DFT results

According to LDA, polar orthorhombic (Pca21) Hf0.5Zr0.5O2 with Ce on 12.5% of the cation sites ((111) layer under equibiaxial strain of -2%, one Hf14Zr14Ce4O64 special quasi-random cell, domain-wall-free switching through Pbcm with oxygen displaced across the cation layers) (remark: the same calculation in r2SCAN+rVV10 missed its lab check; real films switch at far lower fields) has an intrinsic coercive field from the path's steepest slope (forward) of 16.2 MV/cm and an intrinsic coercive field from the path's steepest slope (backward) of 14.2 MV/cm.